Simulation summary

Crystal & Space group & System & Theory & Remark & Result \\
\hline
2H-MoTe2 (space group P63/mmc) with I replacing 1% of the Te atoms (2.6×10²⁰ cm⁻³) & - & bulk layered material, ordered neutral dopants, lattice constants fixed at pristine r2SCAN+rVV10 values, SOC neglected & TASK on r2SCAN+rVV10 geometries & the same calculation in HSE06 missed its lab check & BM shift (undoped host, RBA, same electron density n) 0.032 eV; optical effective mass of the undoped host in the rigid-band approximation at the same electron concentration 0.692 m_e; unscreened free-carrier plasma energy from rigid filling of the undoped host's conduction bands to the same electron concentration 0.719 eV \\
LiF (100) & - & ligand transfer F* + SiCl4 → Cl* + SiFCl3, which hands Cl to a top Li atom (originally bonded to 5 F), surface area of 1.18 nm² per cell & rev-vdW-DF2//r2SCAN+rVV10 & not checked against measurements & adsorption energy of the unreacted molecule (negative = exothermic) -0.30 eV; energy of reaction between the separated reactants and the separated products -0.12 eV; energy of reaction from the isolated reactants to the adsorbed products, without desorption -0.41 eV; desorption energy of the product molecule 0.29 eV \\
molybdenite (MoS2) & #194 & (O_{S}–F_{S}) defect complex, 2H polytype, at the measured lattice, charge +1, C3v symmetry, atom: the defect's F, with 3 Mo and 1 O as neighbours & r2SCAN & - & single-atom spring constant k_max along the stiffest direction with all other atoms clamped 12.8 eV/Å²; intermediate principal value of the onsite force-constant tensor Φ_ii (all other atoms clamped) 5.37 eV/Å²; minimum principal value of the onsite force-constant tensor Φ_ii (all other atoms clamped) 5.28 eV/Å² \\
AP-stacked heterobilayer of GaSe-structured AlSe over ZrS2 with the AbC BaaB stacking sequence & - & site letters run upward, cations lowercase and anions uppercase, layers constrained to equal in-plane lattice constants & LDA & not checked against measurements & energy relative to AbC AccA stacking 21.85 meV per unit cell; perpendicular distance between facing atomic planes of neighbouring layers 3.051 Å; electrostatic potential step Δφ across the slab (vacuum above minus below) 47.8 mV; ω_shear (rigid layers) 11.7 cm⁻¹; wavenumber of the rigid-layer breathing mode 33.7 cm⁻¹ \\
AlN & - & point defect Re_{Al}, total spin moment of 4 μB in the 0 charge state and 5 μB in the -1 charge state, with a metastable structure in the 0 charge state & HSE06 & - & (0/1−) thermodynamic transition level above the valence band edge 3.97 eV; (0/1−) thermodynamic transition level below the conduction band edge 1.62 eV \\
bare (0001) face of beta-Si3N4 & - & surface Si atom (bonded to 3 N, and to N of the adsorbate; 0.3 Å below the adsorbate-free surface's top heavy atom) beside intact adsorbed N2O, adsorption density 0.67 nm⁻² & r2SCAN on r2SCAN+rVV10 geometries & the surface is metastable, as it has a lower form & Bader effective charge of silicon in the ground state 2.97 e; q_Bader(Si) with the core hole (hole charge included) 2.75 e \\
the reaction CH3* → CH2* + H* on Al-terminated NiAl(100) & - & - & r2SCAN+rVV10//rev-vdW-DF2 & the same calculation in rev-vdW-DF2 missed its lab check & activation energy from the adsorbed reactant 1.35 eV \\
gas-phase dissociation Hf(NMe2)3(SMe) → Hf(NMe2)2(SMe) + NMe2 & - & - & ωB97M-V//ωB97X-D3(BJ) & not checked against measurements & bond strength (BDE, 0 K) 4.23 eV \\
cyclo[CCHCH(O)CHCH]_ads → cyclo[CCCHCH(O)CH]_ads + H_ads at the rhodium (100) surface & - & - & optB88-vdW//rev-vdW-DF2 & not checked against measurements & reaction energy E_rxn, non-interacting separate adsorbates 0.16 eV \\
amorphous Ga-Zn oxide (Ga:Zn = 1:1) & - & O atom (bonded to 2 Ga and 2 Zn at 1.85 to 2.25 Å), defect-free, quenched sample 4 & r2SCAN with semicore states & such values missed their lab check; a learned potential made the glass & oxygen-17 quadrupolar coupling C_Q -3.49 MHz \\
hydrogenated amorphous silicon (a-Si:H) containing 10% hydrogen (H12Si108 supercell) & - & reaction Si-H + NH3 → Si-NH2 + H2 of one molecule with one Si-H bond, one bond, 1.5 Å, low-TS site, attacked Si: H 1.50 Å, Si 2.35 Å, Si 2.36 Å, Si 2.38 Å, leaving H: 1 Si & r2SCAN+rVV10 & a learned potential made the glass & calculated zone-centre energy gap of the cell prior to the molecule's arrival 1.17 eV; calculated supercell band gap at Γ with the unreacted molecule nearby 1.04 eV; calculated Γ-point electronic gap of the cell in the reaction's final state 1.17 eV \\
a-InGaZnO4 at a low density of 5.53 g/cm³ & - & O atom (neighbours Zn at 1.87 Å (which has 3 O), Ga at 1.88 Å (4 O), In at 2.01 Å (5 O); 4.05 Å from the defect) at an O vacancy holding one H (charge 0; as H on metal; the missing O was bonded to 2 In, 1 Ga and 1 Zn; nearest metals Ga at 1.8 Å, In at 2.0 Å, In at 2.5 Å, Zn at 2.6 Å and In at 3.2 Å) & r2SCAN & not checked against measurements; a learned potential made the glass; this form is never the stable one in HSE06 & ¹⁷O Fermi contact term -41.3 MHz; smallest-magnitude principal value of the ¹⁷O hyperfine tensor -28.1 MHz; principal ¹⁷O hyperfine coupling constant of intermediate magnitude -28.5 MHz; principal ¹⁷O HFCC (largest in magnitude) -67.4 MHz \\
amorphous Ga-Zn oxide (Ga:Zn = 5:1) & - & Ga atom (bonded to 5 O at 1.89 to 2.00 Å), defect-free, quenched sample 6 & r2SCAN with semicore states & such values missed their lab check; a learned potential made the glass & NQCC C_Q for Ga-71 13.4 MHz \\
amorphous In2O3 & - & O atom (of a hydroxyl; neighbours In at 2.10 Å (which has 6 O), In at 2.27 Å (6 O), In at 2.48 Å (7 O); H at 0.973 Å; 0.97 Å from the defect) at interstitial H (charge +1; as a hydroxyl; nearest metals In at 2.4 Å, In at 2.4 Å, In at 2.5 Å, In at 2.7 Å and In at 3.5 Å), broadened by 1 eV, energy scale aligned to the experimental peak of ZnO & r2SCAN with a full core hole & not checked against measurements; a learned potential made the glass; the structure isn't a minimum in HSE06 & cross section at the 1st of 2 maxima in the O K-edge NEXAFS spectrum 1.52 Mb; O K-edge XAS intensity at the top of peak 2 of 2 (as a cross section) 0.91 Mb \\
aqueous-phase scission of the Si-O linkage by H2F3⁻ in the Si(CH3)2(OH)-OSiH3 cluster representing an organosilicate low-κ dielectric & - & 3 additional explicit water molecules, 1 M etchant, associative mechanism & ωB97M-V/SMD//B3LYP-D4 & this method missed its lab check; the change with temperature is unreliable & ΔG‡(80 °C, largest rise from reactants or any earlier minimum) 84.6 kJ/mol; log10 of the Eyring rate constant per bond (s⁻¹) at 80 °C and 1 M etchant 0.4 \\
gas-phase abstraction W((CH3)3CN)2(N(CH3)2)2 + H → W(CH3C(CH2)(CH3)N)((CH3)3CN)(N(CH3)2)2 + H2 & - & - & r2SCAN-D4//ωB97X-D3(BJ) & the same calculation in ωB97M-V missed its lab check on transition metals' reaction enthalpies & ΔH of reaction at 298 K -20.9 kJ/mol \\